Calculated properties

- BaSrMgZn (F-43m): DFT-r2SCAN reflectivity at 450 nm 49 %, reflectivity at 550 nm 61 %, reflectivity at 633 nm 57 %, reflectivity at 650 nm 57 %
- ScMgRhSn (F-43m): DFT-r2SCAN calculated E_gap 0.42 eV